Calculated properties

Within r2SCAN, with faces that a learned potential relaxed and DFT didn't, CaAl4 (I4/mmm) is found to have an E_f (5 nm NP, from slabs relaxed by MLIP, not DFT) of -0.071 eV/atom.